According to PW91, tetragonal WPt3 intermetallic (I4/mmm) has a DOS within ~0.2 eV of EF of 0.717 states/eV per atom and a mean magnitude of the group velocity on the Fermi surface of 4.119 10⁵ m/s.
At the DFT-PBE level, PdNi3Ge2Si2 (Pm) shows a DOS within ~0.2 eV of EF of 0.299 states/eV per atom.